First-principles data

formula, symmetry, functional, volume [Å³/atom]
NiAl4, I4/m, DFT-PBE, 14.6
PtPdSi2, Pmc2_1, MACE-MPA-0 (machine-learned potential), 15.0
ordered In0.5Ga0.5P0.5Sb0.25As0.25, Cm, WC, 26.0
ordered In0.5Al0.25Ga0.25S0.375Se0.625, Pm, DFT (LDA), 25.0